First-principles data

| crystal | space group | case | method | compression modulus [GPa] | experimental value |
|---|---|---|---|---|---|
| WOF4 | #15 | - | rVV10 | 14 | - |
| BiFe2Sr2SbN | #8 | - | PET-OMat-S (machine-learned potential) | 53 | - |
| Ag2Nb | #71 | constrained to the NbPd2 lattice | PET-OMat-S (machine-learned potential) | 215 | - |
| Na2Sb2TeSe3 | #1 | - | PET-OMat-S+D3(BJ) (machine-learned potential) | 25 | - |
| TaGeSe2 | #194 | - | hybrid DFT (HSE06) | 72 | - |
| Pd4Pt2ZrHf | #123 | - | MACE-MPA-0 (machine-learned potential) | 214 | - |
| Li | #229 | - | DFT-LDA | 16 | bulk modulus = 11.8 GPa (bcc) |
| ZnLaSb | #194 | - | DFT (PBEsol) | 67 | - |